First-principles data

rhombohedral InGaZnO₄ (IGZO) (R3m, No. 160), (112̄0) facet, thickness t = 5.0 Å by TPSS (remark: doubtful: it includes the strain energy of another functional's geometry) => γ_surf 1.12 J/m^2
MgPd3N3F3 (Pm) by DFT-PBE => average distance from Pd to the nearest atom 1.910 Å
orthorhombic Ca₈BiSb₃O₂ (Amm2, No. 38) by DFT-r2SCAN => average distance between Bi and its 9 nearest neighbours 3.323 Å
orthorhombic-I HfO2 (Pbca), (001) surface, 5.0 Å film by vdW-DF-C09 (remark: doubtful: it includes the strain energy of another functional's geometry) => γ_surf 1.97 J/m^2
rhombohedral YAlO₃ (yttrium orthoaluminate) (R32, No. 155), neutral yttrium antisite on the aluminum site, 40-atom supercell by DFT-r2SCAN => calculated largest gap near EF 5.011 eV, calculated occupied-unoccupied gap 5.011 eV
BiSbTe₃, substitutional silicon on the bismuth site in a sheet, 25% Si substitution by PBEsol+D3(BJ) => vacuum work function 4.80 eV
monoclinic Cd₃S₂Se (Cm, No. 8) by SevenNet-l3i5 (machine-learned potential) => ΔEf -0.63 eV/atom
hexagonal HCdOCl(112̄0) (P6₃mc, No. 186), thickness t = 9.1 Å by DFT-PBEsol => γ_surf 0.42 J/m^2
CdMgTe2 (P3m1), neutral Cd vacancy, 36-atom cell by DFT-PBEsol => avg. 1NN radial relaxation around the defect (+ outward, − inward) -0.254 Å, maximum displacement of a host atom from its unrelaxed position 0.306 Å
monoclinic CdHgBr₄ (C2/m, No. 12), 2D sheet, 2-layer stack by PBE+D3(BJ) (remark: doubtful) => harmonic mean of the directional hole effective masses 0.950 m_0
Sc2Al (P63/mmc) by DFT-PBEsol => electronic DOS in a window of about ±0.4 eV centered on the Fermi energy 1.126 states/eV per atom
tetragonal ZrO₂ (zirconium dioxide) (P4₂/nmc, No. 137), (100) facet, thickness t = 9.1 Å by DFT-PBE => γ_surf 1.32 J/m^2; vs experimental value: ZrO2 (tetragonal, P42/nmc): mean surface energy = 0.9 J/m² (powder, nanostructure, surface enthalpy, nanocrystalline, area from XRD crystallite size, oxide melt solution calorimetry)
trigonal CoCu₂(112̄0) (P3̄m1, No. 164), thickness t = 5.0 Å by EAM (force field) => γ_surf 1.89 J/m^2
brookite TiO2 (Pbca), (010) surface, 4.6 Å film by DFT-PBE => ionization energy 8.08 eV; vs experimental value: TiO2 (phase not stated): ionisation energy = 7.3 eV
3R graphite (carbon), 2D sheet, 2-layer stack by DFT (LDA) (remark: doubtful) => vacuum work function 4.58 eV; vs experimental value: C (graphene): work function = 4.5 eV (monolayer, neutral graphene)
trigonal CSi₅ (P3m1, No. 156), neutral silicon-site vacancy (site 5 of 5), 24-atom supercell, Si-rich conditions by DFT (LDA) (remark: doubtful: it includes the strain energy of another functional's geometry) => formation enthalpy 2.51 eV
B11 ZrAg (P4/nmm, No. 129) by DFT (LDA) => electronic DOS in a window of about ±0.2 eV centered on the Fermi energy 0.571 states/eV per atom, mean Fermi velocity ⟨vF⟩ 4.897 10⁵ m/s
orthorhombic ZrTiN₂(010) (Pmmn, No. 59), thickness t = 6.7 Å by DFT-PBE => electronic DOS in a window of about ±0.2 eV centered on the Fermi energy 0.392 states/eV per atom
monoclinic Bi₄AsTe₄I (C2/m, No. 12) by DFT-PBE => ΔEf -0.17 eV/atom
rhombohedral AgCuBr₂ (R3m, No. 160) by DFT-PBEsol => calculated smallest direct gap 0.273 eV
monoclinic Pb₂Sn₄S₃Se₃ (Pm, No. 6), substitutional antimony on the tin site (site 2 of 4), 12.5% Sb substitution by DFT-PBE => a-axis length 7.364 Å, cell length b 4.280 Å, unit-cell edge length c 10.37 Å, ⟨d⟩ from the doped site to its 6 NNs 2.931 Å, ΔV/V (per-atom volumes) -0.621 %
cubic LaAu(110) (Pm3̄m, No. 221), thickness t = 10.5 Å by PET-MAD-S 1.6 (machine-learned potential) => γ_surf 0.77 J/m^2
orthorhombic V₂AlO₄ (Imma, No. 74), substitutional manganese on the vanadium site (6-fold site), 1 in every 8 substituted by DFT-PBEsol => substitutional energy 1.31 eV
W2MoS4Se2 (Cm), sheet, 2 layers by rVV10 (remark: doubtful) => ionization energy 5.66 eV